DFT (LDA) gives NaGaPbO4 (I-4) (remark: doubtful: it relaxed to a cell whose proportions differ from the given one's by over 8%; without LO-TO splitting) a top zone-centre optical mode of 655 cm-1.
DFT (PBEsol) predicts that TlKF2 (R-3m, No. 166) (remark: without LO-TO splitting) has a top zone-centre optical mode of 256 cm-1.